Task: estimate the HSE result for Si at the O position in YAG (yttrium aluminium garnet) (using elemental reference phases for the atomic chemical potentials) (remark: an unsure finite-size correction; not checked against measurements).
Answer: formation energy at the VBM for charge state +6 -9.69 eV